We ran HSE06 + SOC on an In0.3125Ga0.6875As0.3125Sb0.6875/Al0.875In0.125Sb heterostructure on GaSb(001) and found that its VBM of In0.3125Ga0.6875As0.3125Sb0.6875 relative to Al0.875In0.125Sb is 0.221 eV and its calculated band gap of Al0.875In0.125Sb is 1.35 eV.
We ran r2SCAN+rVV10 on Cr(110) on ZrO2(001) (tetragonal zirconia structure) (remark: this method failed a lab check: a work of adhesion's change between two substrates) and found that its work of separation is 2.18 J/m^2, its Wad (capped at 2γ_metal) is 2.18 J/m^2 and its wetting angle is 108 deg.
When CaMoO4(001) deposited on CuBS2(101) is calculated with r2SCAN+rVV10 with HSE06 band edges, the VBM of CaMoO4 relative to CuBS2 is -3.24 eV and the CBM of CaMoO4 relative to CuBS2 is -1.15 eV.
We ran r2SCAN+rVV10 with HSE06 band edges on Fm-3m LiBr(100) on Pm-3m SrTiO3(100) and found that its VBM of LiBr relative to SrTiO3 is 0.698 eV and its CBM of LiBr relative to SrTiO3 is 3.50 eV.
When Ta5Hf3C4 [Pmc21, orthorhombic] is calculated with DFT-r2SCAN, the heat of formation is -0.67 eV/atom.
We ran r2SCAN+rVV10 on the Si(110)/Ba3P2O8(0001) interface and found that its work of separation is 0.226 J/m^2, its d_min (film–substrate) is 3.55 Å and its interface dipole potential is 0.811 eV.
When I41/amd TiO2(112) on R-3m NaInS2(10-14) is calculated with r2SCAN+rVV10 with HSE06 band edges, the VBM of TiO2 relative to NaInS2 is -1.85 eV and the CBM of TiO2 relative to NaInS2 is -1.06 eV.
When RbBr(100) deposited on Sr2SnS4(010) is calculated with r2SCAN+rVV10 with HSE06 band edges, the VBM of RbBr relative to Sr2SnS4 is -1.11 eV and the CBM of RbBr relative to Sr2SnS4 is 0.664 eV.
When a ZrSe2/HfS2 heterobilayer is calculated with r2SCAN+rVV10, the adhesion energy is 13.7 meV Å⁻², the vdW gap width is 3.36 Å and the interface dipole energy is 0.000908 eV.
We ran DFT-r2SCAN on HfPbO4 [I41/a, tetragonal] and found that its volume is 12.0 Å³/atom.
We ran r2SCAN+rVV10 on the Pt(110)/rhombohedral LaAlO3(10-14) interface, fit 2 (remark: this method failed a lab check: work of separation) and found that its work of separation is 1.74 J/m^2.
When Cd2BaP2 [P-3m1, trigonal] is calculated with DFT-HSE06, the valence-band Nv*K* at the HSE06 level is 1.1, the minimum effective mass of holes over all directions at the HSE06 level is 0.39 mₑ, the largest principal hole effective mass (HSE06) is 0.68 mₑ, the smallest HSE06 direct gap between the top two valence bands near the band edge is 0.04 eV, the assured hole Fermi surface complexity factor (HSE06) is 1.1 and the assured hole DOS mass mdh calculated with the HSE06 hybrid functional is 0.49 mₑ.